* P2S (space group P21/m): rev-vdW-DF2 lowest zone-centre optic mode frequency (negative when imaginary) 117.0 cm-1
* FeRhF6 (space group R-3): BLYP electron effective mass m* 1.49 m0
* MoB4 (space group P63/mmc): DFT (PBEsol) formation enthalpy -0.29 eV per atom
* Rb2Mg3GeP4 (space group C222): DFT (PBEsol) (remark: doubtful) hole eff. mass (directional harmonic avg.) 0.863 m0
* MgCdZn5Se7 (space group R3m): r2SCAN+D3(BJ) formation enthalpy -0.89 eV per atom
* GaBiCl6 (space group P312): rVV10 hole eff. mass (directional harmonic avg.) 3.045 m0, polycrystalline shear modulus in the Voigt-Reuss-Hill approximation 5.04 GPa, isotropic Young's modulus in the Voigt–Reuss–Hill (VRH) scheme 13.51 GPa, stiffness matrix element C11 32.17 GPa, stiffness matrix element C12 16.72 GPa
* Rb4RuO4 (space group C2/m), applied [100]–[010] shear of +3.38%: TPSSh largest atomic spin magnetic moment 1.296 μB
* HfZr2PbO8 (space group I-42m), P = 10 GPa: DFT (r2SCAN) computed Eg (direct) 2.842 eV